| compound | symmetry | case | theory | result |
|---|---|---|---|---|
| ThRu2Ge2 | #139 | - | CHGNet 0.3.0 (machine-learned potential) | volume 18.5 Å^3/atom |
| GeS | - | Sb_Ge center in a sheet, 12.5% Sb | HSE03 | calculated largest eigenvalue gap in the neighborhood of the Fermi level 0.733 eV; calculated gap between the highest occupied and lowest unoccupied levels 0.000 eV |
| LaLuTa2O8 | C2 | neutral Ta interstitial, 24-atom cell, from the pure elements | PET-OMat-S (machine-learned potential) | E_form 4.74 eV |
| (100)-oriented PtPdGe2 surface | #31 | 7.4 Å film | GGA-PBE | surface energy per unit area 1.11 J/m2 |